First-principles data

r2SCAN meta-GGA predicts that the orthorhombic HfTi2Sb(001) surface [#63] (7.8 Å thin film) has a DOS within ~0.2 eV of E_F of 1.222 states/eV per atom.
HSEsol predicts that monoclinic ZrTi3Te12 [#8] has a DOS within ~0.4 eV of E_F of 0.241 states/eV per atom.